Simulation summary

r2SCAN + spin-orbit coupling gives electrons in Cu2HgGeSe3S (Cm) (remark: The undoped crystal's own electrons and holes change the coefficient by 10 μV/K or more up to 10¹⁸ per cm³ at 300 K, up to 10¹⁹ at 600 K and up to 10¹⁹ at 900 K, and the second set's often at heavier doping and lower temperature too. Those values hang on the gap, and on giving electrons and holes the same relaxation time. r2SCAN usually makes a gap too narrow. HSE06 gives these bands a gap of 0.58 eV) a maximum power factor divided by relaxation time at 600 K with a Seebeck coefficient magnitude of at least 100 μV/K of 9.6 ×10¹⁰ W/(m K² s). r2SCAN + spin-orbit coupling predicts that electrons in Ga3VO7 (R3m) (remark: The electrons are so heavy that they may hop rather than move in bands, which the calculation assumes) has a S at carrier concentration 1e+18 cm⁻³ and T = 300 K of -840 uV/K, a S at carrier concentration 1e+19 cm⁻³ and T = 300 K of -641 uV/K, a S at carrier concentration 1e+20 cm⁻³ and T = 300 K of -443 uV/K and a S at carrier concentration 1e+21 cm⁻³ and T = 300 K of -245 uV/K. r²SCAN predicts that SrCa2V2O8 (R-3) has a high-frequency dielectric constant of 3.67, an ionic dielectric constant ε_ion of 12.3, a refractive index of 1.92, an optical birefringence of 0.000, a sub-bandgap reflectance of 0.099 and a clamped-ion polarisability of 19.1 Å³ per formula unit. r²SCAN gives filled skutterudite CeOs4P12 (T = 600 K) a 100 × F_cubic/F_harmonic at classical thermal displacements of 17, a % of heat-carrying phonon scattering from 4ph processes of 6 and a percentage of κ_lat carried by phonon coherences of 3. r²SCAN predicts that PtIn6Ga2O8 (Fm-3m) has an explicit (electron-phonon) part of the temperature derivative of the energy gap at room temperature of -0.61 meV/K, an explicit (electron-phonon) part of the zero-point shift of E_g of -300 meV and a phonon-induced band gap shift at room temperature (fixed lattice, including zero-point motion) of -429 meV. r²SCAN gives S 2p in tetragonal Cu2AlBS4 (I-4, tetragonal) (reference: 2H-TaS2, in space group 194) a core-level-to-VBM binding energy difference of 162.48 eV, a binding energy shift ΔE_B of 1.67 eV, an initial-state BE shift of 0.85 eV and a relaxation contribution to the binding energy shift of 0.81 eV. r2SCAN+rVV10 predicts that orthorhombic YCuMnTe3 (Cmcm, orthorhombic) has an rms displacement of Y along the a axis at 298 K of 0.104 Å, a b-axis RMS displacement of Y at 298 K of 0.133 Å, an Y c-axis RMS displacement at 298 K of 0.106 Å, an rms displacement of Cu along the a axis at 298 K of 0.126 Å, a b-axis RMS displacement of Cu at 298 K of 0.133 Å and a Cu c-axis RMS displacement at 298 K of 0.159 Å. r²SCAN predicts that triclinic LiH2C5O4 (P-1, triclinic) has a highest longitudinal-optic (LO) polar mode frequency of 3212 cm-1. r²SCAN predicts that Li3PS4 (Pmn21) (remark: signs depend on the cell's orientation) has an electrooptic constant r42 of -0.92 pm/V, an electrooptic constant r51 of -0.75 pm/V, an electrooptic constant r13 of -0.69 pm/V, an electrooptic constant r23 of -0.68 pm/V and an electrooptic constant r33 of 0.56 pm/V. r²SCAN predicts that ZnGeO3 (Pnma) (at 300 K) has a κ_L along a in a single 100 nm grain of 5.2 W m-1 K-1, a b-axis κ_ph within one 100 nm crystallite of 4.9 W m-1 K-1 and a lattice thermal conductivity κ_L of an individual 100 nm crystallite along the c axis of 4.6 W m-1 K-1. r2SCAN + spin-orbit coupling gives electrons in KAg2SbS4 (I-42m) (remark: The undoped crystal's own electrons and holes change the coefficient by 10 μV/K or more up to 10¹⁸ per cm³ at 900 K, and the second set's often at heavier doping and lower temperature too. Those values hang on the gap, and on giving electrons and holes the same relaxation time. r2SCAN usually makes a gap too narrow. HSE06 gives these bands a gap of 1.28 eV) a highest power factor normalised by the relaxation time at room temperature of 2.0 ×10¹⁰ W/(m K² s), a highest power factor normalised by the relaxation time at 600 K of 5.3 ×10¹⁰ W/(m K² s) and a highest power factor normalised by the relaxation time at 900 K of 8.8 ×10¹⁰ W/(m K² s). r²SCAN predicts that tetragonal Sc2Rh5ZnB2 (P4/mbm, tetragonal) has a plasma energy ħω_p of 3.2 eV, a r.m.s. band velocity at the Fermi level of 0.34 ×10⁶ m/s, an electron–phonon coupling-weighted log-average phonon energy ħω_log of 20 meV, an Allen–Dynes root-mean-square phonon frequency ω_2 of 29 meV, a λ⟨ω²⟩ of 280 meV² and an energy below which phonons contribute 50% of the EPC constant λ of 17 meV. r2SCAN+U gives jimboite (manganese orthoborate) an upper limit of the phonon spectrum of 1376 cm-1, a highest longitudinal-optic mode frequency at the Brillouin zone centre of 1375 cm-1, a phonon band center of 472 cm-1, a first-moment Debye temperature of 905 K, a largest gap in the vibrational density of states (VDOS) of 237 cm-1 and a zero-point energy of 87.8 meV per atom. r2SCAN and r2SCAN+rVV10 predicts that alpha-Hg3S2Cl2 (I213) (remark: signs depend on the cell's orientation) has an electrooptic constant r41 of 2.52 pm/V. r²SCAN gives SrGaH5 (Pnma) a d_NN(Ga–H) of 1.58 Å and a d_NN(Sr–H) of 2.39 Å. HSE06 + spin-orbit coupling predicts that electrons in CsKNa2Li12Si4O16 (I4/m) has a S at carrier concentration 1e+18 cm⁻³ and T = 300 K of -412 uV/K, a S at carrier concentration 1e+19 cm⁻³ and T = 300 K of -220 uV/K and a S at carrier concentration 1e+20 cm⁻³ and T = 300 K of -73 uV/K. r²SCAN gives reedmergnerite (NaSi3BO8) (T = 600 K) a lattice thermal conductivity of 2.3 W m-1 K-1, a lattice thermal conductivity without isotope scattering of 2.4 W m-1 K-1, a lattice thermal conductivity including grain-boundary scattering (100 nm grains) of 2.2 W m-1 K-1, a lattice heat diffusivity of 0.77 mm²/s, an isochoric heat capacity per unit volume of 3.06 MJ/(m³ K) and a heat-capacity-weighted phonon–phonon linewidth in per cent of frequency of 5.4. HSE06 + spin-orbit coupling predicts that free carriers (electrons) in tetragonal Li2TaNbO6 (P4mm, tetragonal) has a highest power factor normalised by the relaxation time at room temperature of 13 ×10¹⁰ W/(m K² s), a highest power factor normalised by the relaxation time at 600 K of 27 ×10¹⁰ W/(m K² s) and a highest power factor normalised by the relaxation time at 900 K of 41 ×10¹⁰ W/(m K² s). r2SCAN+U gives CaCoTeO6 (C2) a c_V(298 K) of 0.498 kJ/(kg K). r²SCAN gives NdTl3 (Pm-3m) a median phonon energy weighted by contribution to the resistivity at 77 K of 7.0 meV. r2SCAN and r2SCAN+rVV10 predicts that tetragonal Tl3PbCl5 (P41, tetragonal) has a static k value of 29.3. r²SCAN gives Ag2GaBSe4 (I-4) (remark: signs depend on the cell's orientation) a piezoelectric tensor component e14 of 0.46 C/m2, a piezoelectric tensor component e15 of -0.03 C/m2, a piezoelectric tensor component e31 of -0.08 C/m2 and a piezoelectric tensor component e36 of -0.07 C/m2. r²SCAN gives CsAlF4 (P-62m) an elastic modulus c11 of 57.9 GPa, an elastic modulus c12 of 19.3 GPa, an elastic modulus c13 of 20.3 GPa, an elastic modulus c33 of 143 GPa and an elastic modulus c44 of 21.8 GPa. r²SCAN predicts that B8 aluminium phosphide (T = 300 K) has a 50% thermal conductivity accumulation frequency of 145 cm-1 and a 90% thermal conductivity accumulation frequency of 279 cm-1. r²SCAN gives Mg3WN4 (Pmn21) a hole Fröhlich polaron binding energy of 169 meV and a Fröhlich polaron binding energy E_p (electron) of 212 meV. r2SCAN + spin-orbit coupling gives holes in orthorhombic YAl2N3 (Cmc21, orthorhombic) a S at carrier concentration 1e+18 cm⁻³ and T = 300 K of 543 uV/K, a S at carrier concentration 1e+19 cm⁻³ and T = 300 K of 347 uV/K, a S at carrier concentration 1e+20 cm⁻³ and T = 300 K of 172 uV/K and a S at carrier concentration 1e+21 cm⁻³ and T = 300 K of 78 uV/K. r²SCAN gives D8m pentavanadium trisilicide a single-axis rms displacement u_rms (V, 0 K) of 0.039 Å and a single-axis rms displacement u_rms (Si, 0 K) of 0.045 Å. r2SCAN+rVV10 predicts that rhombohedral NaH6TeO6F (R3, rhombohedral) has a c_V(298 K) of 0.728 kJ/(kg K). r2SCAN+U gives monoclinic Ca2Cr2O7 (C2/m, monoclinic) (remark: without LO-TO splitting) a highest phonon wavenumber at q = 0 (without LO–TO splitting) of 888 cm-1. r2SCAN+rVV10 gives monoclinic Bi2ZnO4 (C2/m, monoclinic) an energy above the convex hull of 57 meV per atom, a cohesive energy of 3.98 eV atom⁻¹, a calculated density of 8.83 g/cm³ and a SOC-corrected formation energy of -1.264 eV atom⁻¹. r²SCAN predicts that orthorhombic HgBeS2 (Pna21, orthorhombic) has a single-axis rms displacement u_rms (Hg, 298 K) of 0.131 Å, a single-axis rms displacement u_rms (Be, 298 K) of 0.099 Å and a single-axis rms displacement u_rms (S, 298 K) of 0.093 Å. r2SCAN + spin-orbit coupling gives electrons in Cd7ZnTe8 (F-43m) a highest power factor normalised by the relaxation time at room temperature of 1.2 ×10¹⁰ W/(m K² s), a highest power factor normalised by the relaxation time at 600 K of 3.2 ×10¹⁰ W/(m K² s) and a highest power factor normalised by the relaxation time at 900 K of 5.8 ×10¹⁰ W/(m K² s).